DFT results

We ran GGA-PBEsol on Ge2SnSiO8 (space group P1, no. 1) (-1.5% biaxial strain in the (001) plane) and found that its cell length a is 5.097 Å, its b-axis lattice constant is 5.139 Å, its cell length c is 8.799 Å, its mass per unit volume is 3.474 g/cm^3, its mean nearest-neighbour distance is 1.716 Å and its shortest Sn–X distance (X in the first shell) is 1.934 Å.
We ran GGA-PBEsol on Nb2AsP (space group Imm2, no. 44) (+2% biaxial strain in the (100) plane) and found that its cell length a is 3.299 Å, its b-axis lattice constant is 3.471 Å, its cell length c is 11.68 Å, its mass per unit volume is 7.247 g/cm^3, its mean nearest-neighbour distance is 2.555 Å and its shortest As–X distance (X in the first shell) is 2.604 Å.
When HfAlLuO5 (space group Amm2, no. 38) (at 4 GPa) is calculated with r2SCAN meta-GGA, the cell length a is 10.35 Å, the b-axis lattice constant is 3.821 Å, the cell length c is 10.26 Å, the mass per unit volume is 7.540 g/cm^3, the mean nearest-neighbour distance is 1.964 Å and the shortest O–X distance (X in the first shell) is 1.835 Å.
We ran GGA-PBE on HfVCN (space group P4/mmm, no. 123) and found that its cell length a is 3.157 Å, its cell length c is 4.318 Å, its mass per unit volume is 9.860 g/cm^3, its mean nearest-neighbour distance is 2.159 Å, its shortest C–X distance (X in the first shell) is 2.159 Å and its distance from C to its farthest first-shell neighbor is 2.232 Å.
When B1 rubidium chloride is calculated with r2SCAN meta-GGA, the cell length a is 6.614 Å, the mass per unit volume is 2.776 g/cm^3 and the mean nearest-neighbour distance is 3.307 Å. As measured, it has a = 6.56 Å (NaCl type (B1)) and a density of 2.76 g/cm³ (NaCl type).
When YScN2 (space group C2/m) (-0.8% uniaxial strain along [100]) is calculated with GGA-PBEsol, the cell length a is 10.86 Å, the b-axis lattice constant is 3.310 Å, the cell length c is 5.748 Å, the mass per unit volume is 5.282 g/cm^3, the mean nearest-neighbour distance is 2.283 Å and the shortest Y–X distance (X in the first shell) is 2.317 Å.
We ran r2SCAN meta-GGA on IrNiGeSi (space group Pmc21) (+1.2% uniaxial strain along [001]) and found that its cell length a is 3.377 Å, its b-axis lattice constant is 5.981 Å, its cell length c is 5.474 Å, its mass per unit volume is 10.56 g/cm^3, its mean nearest-neighbour distance is 2.368 Å and its shortest Ge–X distance (X in the first shell) is 2.353 Å.
We ran GGA-PBEsol on VHfSiGe (space group Pmm2, no. 25) (+2.4% biaxial strain in the (001) plane) and found that its cell length a is 3.033 Å, its b-axis lattice constant is 8.521 Å, its cell length c is 4.977 Å, its mass per unit volume is 8.525 g/cm^3, its mean nearest-neighbour distance is 2.649 Å and its shortest Hf–X distance (X in the first shell) is 2.863 Å.